Calculated properties

compound; space group; system; theory; remark; result
Ge2Si2C; Imm2; at 8 GPa; r2SCAN+rVV10; -; density of states N(E) averaged over approximately EF ± 0.2 eV 0.074 states/eV per atom
MoCo3Si4; R3; -; GFN1-xTB (tight binding); -; bulk elastic modulus 142 GPa
Nb4Te5S3; Cm; -; optB88-vdW; doubtful: it includes the strain energy of another functional's geometry; formation energy per atom -0.78 eV atom⁻¹
Mn2BiSb3; Fmm2; -; MACE-MPA-0 (machine-learned potential); without LO-TO splitting; ω_max(Γ) 132 cm-1
C4H4O2; P2_1; at 0.5 GPa; rVV10; -; CBM effective mass 1.78 m₀
In5NPSb3; Cm; -; DFT (PBEsol); -; formation energy per atom 0.04 eV atom⁻¹
PbCd2SeTe2; P3m1; at 2 GPa; DFT (PBEsol); -; calculated lowest direct bandgap 0.464 eV
Zr3CoBi; P2_1/m; -; r2SCAN meta-GGA; -; density of states N(E) averaged over approximately EF ± 0.2 eV 0.785 states/eV per atom